{"formula": "hexagonal Cs5CuP2", "sg": "No. 194", "xc": "r²SCAN+rVV10", "mean electron mass [m_e]": 0.40}
{"formula": "monoclinic CaFeNbO7Zr", "sg": "No. 9", "xc": "r²SCAN+U", "electrons per atom (filled shells, O 2p)": 5.0, "band centre from the valence band top (filled shells, O 2p) [eV]": -2.55}
{"formula": "monoclinic AgInSSe", "sg": "No. 9", "xc": "r²SCAN+rVV10", "mean Bader basin volume (Ag) [Å³]": 23.0, "mean Bader basin volume (In) [Å³]": 20.0, "mean Bader basin volume (Se) [Å³]": 32.2, "mean Bader basin volume (S) [Å³]": 27.9}
{"formula": "tetragonal MgMnO6Ta", "sg": "No. 102", "xc": "r²SCAN+U", "log moment slope with log volume": 1.04, "hydrostatic bulk modulus [GPa]": 181}
{"formula": "tetragonal Ca2MgZn7", "sg": "No. 115", "xc": "DFT-r2SCAN", "mean Bader charge (Ca) [e]": 1.39, "mean Bader charge (Mg) [e]": 1.42, "mean Bader charge (Zn) [e]": -0.60}
{"formula": "tetragonal La4MgZn5", "sg": "No. 123", "xc": "DFT-r2SCAN", "states at the Fermi level [per eV per atom]": 0.76}
{"formula": "eta6-Cu5Sn4", "xc": "DFT-r2SCAN", "mean Bader basin volume (Cu) [Å³]": 13.8, "mean Bader basin volume (Sn) [Å³]": 22.1}
{"formula": "orthorhombic EuGa2Se4", "sg": "No. 66", "xc": "r²SCAN+rVV10", "electrons per atom (filled shells, Se 4p)": 4.5, "band centre from the valence band top (filled shells, Se 4p) [eV]": -3.93}
{"formula": "trigonal CaCoF6Zn", "sg": "No. 163", "xc": "DFT-HSE06", "sizes of the largest moments within atomic spheres (Co) [μB]": 2.66}
{"formula": "tetragonal AsO4Pt", "sg": "No. 109", "xc": "DFT-r2SCAN", "interband ε2 (3 eV)": 3.1, "interband ε2 (5 eV)": 5.1}
{"formula": "triclinic Al2H4O9Si2", "sg": "No. 1", "xc": "r²SCAN+rVV10 shifted to the HSE06 gap", "onset of direct absorption at 1 per μm [eV]": 7.28, "calculated onset above band gap [eV]": 0.21, "onset of direct absorption at 10 per μm [eV]": 9.23, "direct absorption at 589 nm [per μm]": 0.00, "efficiency of an ideal solar cell 0.5 μm thick by direct absorption [%]": 0.0}
{"formula": "monoclinic MnN2Sc", "sg": "No. 12", "xc": "DFT-r2SCAN", "largest spin moment within a sphere [μB]": 3.19}